Calculated properties

Ga₂CuY₂ (C2/m); r²SCAN; unscreened plasma frequency 2.83 eV; r.m.s. Fermi speed 3.83 ×10⁵ m/s; product of electrical resistivity ρ and carrier mean free path λ 24.7 ×10⁻¹⁶ Ω m²; minimum plasma energy ħω_p 2.08 eV; maximum Drude plasma frequency 3.60 eV; ρ0λ along the best axis 15.8 ×10⁻¹⁶ Ω m²